First-principles data

PbSn₂Po₃ in I4/mmm was studied in HSE06, where its theoretical band-gap energy equals 0.00 eV.

yttrium silver sulfide (YAg₃S₃) in R3̄ was studied in Meep, on r2SCAN with the gap of HSE06, where its extinction ratio of the wire-grid polariser at a wavelength of 193 nm equals 31.5 dB and its TM transmittance of the wire-grid polarizer at 193 nm equals 26 %.

Within r2SCAN, zirconium nitride (Zr₂N) in P4₂/mnm is found to have a signed distance to the hull of all other phases (positive above) of -34 meV/atom and a DOS at EF of 0.43 per eV per atom.

Within r2SCAN, the Pa-Mn compound PaMn₂ in Fd3̄m is found to have a spectral width of the hyperbolic region of 0.00 eV, a chroma of 3, a CIE L* of 84, an a* value of 1, a b* of 3 and a lowest principal plasma energy of 3.07 eV.

Within HSE06, LiHfZrRh2CuSn2 in R3m is found to have a theoretical smallest valence-to-conduction band separation at the same k-point of 0.85 eV.

RbNbO3 in P4mm (temperature: 300) was studied in r2SCAN, where its lattice contribution to the thermal conductivity at 300 K, maximized over direction (Boltzmann equation, r2SCAN functional) equals 6.02 W m-1 K-1, its directionally averaged lattice thermal conductivity κl at 300 K for a monoisotopic composition (Peierls–Boltzmann equation, r2SCAN) equals 4.93 W m-1 K-1, its r2SCAN BTE 4ph share of heat-carrying phonon scattering at T = 300 K equals 9.7 %, its r2SCAN BTE mean free path Λ50 at 50% thermal conductivity accumulation at 300 K equals 6.8 nm, its lattice contribution to the thermal conductivity along a at 300 K (Boltzmann transport, r2SCAN functional) equals 6.02 W m-1 K-1 and its b-axis lattice thermal conductivity at 300 K from the Boltzmann transport equation with r2SCAN equals 6.02 W m-1 K-1.

PbBi₄Sb₄Se in I4 was studied in r2SCAN+rVV10, where its net spin moment equals 0.00 Bohr magnetons per atom.

Within r2SCAN, tantalum niobium oxide (Ta₆Nb₄O₇) in P4/mmm is found to have an elastic shear modulus of 111 GPa and an E-modulus of 292 GPa.